We ran ωB97X-D3(BJ) on an intermediate local minimum on the PES of the gas-phase insertion AlF<sub>3</sub> + GeH<sub>2</sub> → Al(GeH<sub>2</sub>F)F<sub>2</sub> (singlet state, old and new bonds both present) and found that its Al-F distance (bond that the reaction breaks) is 1.74 Å, its Al-F Mayer bond order (bond that the reaction breaks) is 0.74, its Al-Ge distance (bond that the reaction forms) is 2.76 Å, its Al-Ge Mayer bond order (bond that the reaction forms) is 0.25, its Ge-F distance (bond that the reaction forms) is 2.09 Å and its Ge-F Mayer bond order (bond that the reaction forms) is 0.32.